Simulation summary

HSE06 gives a (100)-oriented surface of Ti2VSi2Ge (Cmmm, no. 65) (t_film = 10.6 Å) (remark: doubtful: it includes the strain energy of another functional's geometry) a surface energy γ of 1.6 J m-2.
r2SCAN gives a (110)-oriented surface of Co4PdNi (Amm2, no. 38) (t_film = 4.3 Å) (remark: doubtful: it includes the strain energy of another functional's geometry) a surface energy γ of 2.2 J m-2.
HSE06 gives a (10-10)-oriented surface of Co2AlSi2 (P-3m1, no. 164) (t_film = 10.1 Å) (remark: doubtful: it includes the strain energy of another functional's geometry) a surface energy γ of 2.5 J m-2.
LDA predicts that a (001)-oriented surface of Ca4IrZn (C2/c, no. 15) (t_film = 8.2 Å) has a surface energy γ of 1.1 J m-2.
r2SCAN gives a (100)-oriented surface of Co3Al2B2 (Cmmm, no. 65) (t_film = 5.8 Å) (remark: doubtful: it includes the strain energy of another functional's geometry) a surface energy γ of 2.7 J m-2.
PET-OMat-S (machine-learned potential) predicts that a (11-20)-oriented surface of Pt7Ni2 (P-31m, no. 162) (t_film = 4.7 Å) has a surface energy γ of 1.8 J m-2.
r²SCAN+SOC gives a (0001)-oriented surface of Rh3In4 (R-3m, no. 166) (t_film = 14.5 Å) a surface energy γ of 1.1 J m-2.
SG4 predicts that a (110)-oriented surface of AuGa (Pnma, no. 62) (t_film = 6.2 Å) (remark: doubtful: it includes the strain energy of another functional's geometry) has a surface energy γ of 1.0 J m-2.